Computed values

Compound  Space group  Method  Result
Ba$_{2}$YSb$_{2}$  Ibam  r²SCAN+rVV10  minimum Y–Sb interatomic distance 3.05 angstrom; minimum Ba–Sb interatomic distance 3.47 angstrom
C48H20Cl4  P-1  r²SCAN+rVV10  minimum C–H interatomic distance 1.08 angstrom; NN C–C separation 1.37 angstrom; minimum C–Cl interatomic distance 1.73 angstrom
Nb$_{5}$Sn  Cmmm  r2SCAN  NN Nb–Nb separation 2.83 angstrom; minimum Nb–Sn interatomic distance 2.89 angstrom
TmZnAl  P6$_{3}$/mmc  r2SCAN  minimum Zn–Al interatomic distance 2.54 angstrom; minimum Tm–Zn interatomic distance 3.09 angstrom
C$_{19}$H$_{13}$BrO  P$\bar{1}$  r²SCAN+rVV10  minimum C–H interatomic distance 1.08 angstrom; minimum C–O interatomic distance 1.23 angstrom; NN C–C separation 1.34 angstrom; minimum C–Br interatomic distance 1.90 angstrom
Cs2NaTlCl4  P2/m  r²SCAN+rVV10  minimum Na–Cl interatomic distance 2.92 angstrom; minimum Tl–Cl interatomic distance 3.15 angstrom; minimum Cs–Cl interatomic distance 3.33 angstrom
SrCaV(PO4)2  P-1  r²SCAN+U  minimum P–O interatomic distance 1.51 angstrom; minimum V–O interatomic distance 2.09 angstrom; minimum Ca–O interatomic distance 2.28 angstrom; minimum Sr–O interatomic distance 2.55 angstrom
La$_{3}$AgIn$_{2}$  P$\bar{3}$m1  r2SCAN  minimum La–In interatomic distance 3.35 angstrom; minimum La–Ag interatomic distance 3.37 angstrom
CoAuGe$_{2}$  R$\bar{3}$m  r2SCAN  minimum Co–Ge interatomic distance 2.42 angstrom; minimum Au–Ge interatomic distance 2.50 angstrom
Hf$_{6}$RuSn$_{2}$  P$\bar{6}$2m  r2SCAN  minimum Hf–Ru interatomic distance 2.64 angstrom; minimum Hf–Sn interatomic distance 3.00 angstrom
AgIn$_{2}$Po$_{3}$I  Cm  r²SCAN+rVV10  minimum Ag–Po interatomic distance 2.80 angstrom; minimum In–I interatomic distance 2.81 angstrom; minimum In–Po interatomic distance 2.86 angstrom
Sc$_{2}$FeSnC  P4/mmm  r2SCAN  minimum Fe–C interatomic distance 1.95 angstrom; minimum Sc–C interatomic distance 2.30 angstrom; minimum Sc–Sn interatomic distance 3.02 angstrom
Sc4PS4  I4/m  r2SCAN  minimum Sc–P interatomic distance 2.53 angstrom; minimum Sc–S interatomic distance 2.58 angstrom
Cs2NaWCl6  Fm-3m  r²SCAN+U+rVV10  minimum W–Cl interatomic distance 2.47 angstrom; minimum Na–Cl interatomic distance 2.71 angstrom; minimum Cs–Cl interatomic distance 3.67 angstrom
Cd3SeS2  Fdd2  r²SCAN+rVV10  minimum Cd–S interatomic distance 2.53 angstrom; minimum Cd–Se interatomic distance 2.63 angstrom
CsLiBeI4  P21/m  r²SCAN+rVV10  minimum Be–I interatomic distance 2.39 angstrom; minimum Li–I interatomic distance 2.71 angstrom; minimum Cs–I interatomic distance 3.77 angstrom
PdPt$_{3}$Cu$_{6}$  P2$_{1}$/m  r2SCAN  minimum Pt–Cu interatomic distance 2.53 angstrom; NN Cu–Cu separation 2.56 angstrom; minimum Pd–Cu interatomic distance 2.57 angstrom
Pa$_{2}$ZnSi$_{3}$  P$\bar{6}$m2  r2SCAN  NN Si–Si separation 2.34 angstrom; minimum Zn–Si interatomic distance 2.34 angstrom; minimum Pa–Si interatomic distance 3.00 angstrom
Sc$_{12}$C$_{5}$N  C2/m  r2SCAN  minimum Sc–N interatomic distance 2.26 angstrom; minimum Sc–C interatomic distance 2.27 angstrom
La$_{2}$RuAuN  P4/mmm  r2SCAN  minimum Ru–N interatomic distance 1.92 angstrom; minimum La–N interatomic distance 2.64 angstrom; minimum La–Au interatomic distance 3.26 angstrom
Rb2CuPdF6  I4/mmm  r²SCAN+U  minimum Cu–F interatomic distance 1.93 angstrom; minimum Pd–F interatomic distance 2.13 angstrom; minimum Rb–F interatomic distance 2.91 angstrom
Ti$_{2}$Pd$_{4}$Cu$_{3}$  C2/m  r2SCAN  NN Cu–Cu separation 2.62 angstrom; minimum Ti–Pd interatomic distance 2.62 angstrom; minimum Pd–Cu interatomic distance 2.63 angstrom
WRh$_{2}$Ir  Amm2  r2SCAN  minimum Rh–Ir interatomic distance 2.69 angstrom; NN Rh–Rh separation 2.69 angstrom; minimum W–Rh interatomic distance 2.69 angstrom
Sc$_{11}$Rh$_{4}$Al$_{9}$  Cmmm  r2SCAN  minimum Sc–Rh interatomic distance 2.60 angstrom; minimum Rh–Al interatomic distance 2.74 angstrom; minimum Sc–Al interatomic distance 2.93 angstrom
BiIn$_{2}$AlS$_{6}$  C2/c  r²SCAN+rVV10  minimum Al–S interatomic distance 2.25 angstrom; minimum In–S interatomic distance 2.47 angstrom; minimum Bi–S interatomic distance 2.80 angstrom
Rb$_{2}$FeF$_{5}$  P4/mmm  r²SCAN+U  minimum Fe–F interatomic distance 1.92 angstrom; minimum Rb–F interatomic distance 2.97 angstrom
MgZn$_{2}$Al$_{3}$  Immm  r2SCAN  NN Zn–Zn separation 2.43 angstrom; minimum Zn–Al interatomic distance 2.49 angstrom; minimum Mg–Zn interatomic distance 2.86 angstrom
Ba2MgNpO6  Fm-3m  r2SCAN  minimum Np–O interatomic distance 2.07 angstrom; minimum Mg–O interatomic distance 2.11 angstrom; minimum Ba–O interatomic distance 2.95 angstrom
La$_{10}$Sn$_{3}$Te$_{3}$  P$\bar{6}$2m  r2SCAN  minimum La–Te interatomic distance 3.24 angstrom; minimum La–Sn interatomic distance 3.25 angstrom; NN La–La separation 3.34 angstrom
BaPt$_{2}$BiSb  P2$_{1}$/m  r²SCAN+rVV10  minimum Pt–Sb interatomic distance 2.65 angstrom; minimum Pt–Bi interatomic distance 2.81 angstrom; minimum Ba–Pt interatomic distance 3.28 angstrom
Sc$_{2}$NiRu$_{5}$B$_{2}$  P4/mbm  r2SCAN  minimum Ru–B interatomic distance 2.18 angstrom; minimum Ni–Ru interatomic distance 2.54 angstrom; minimum Sc–B interatomic distance 2.60 angstrom
Tb2Hf2O5S2  I4/mmm  r2SCAN  minimum Hf–O interatomic distance 1.94 angstrom; minimum Tb–O interatomic distance 2.49 angstrom; minimum Tb–S interatomic distance 2.86 angstrom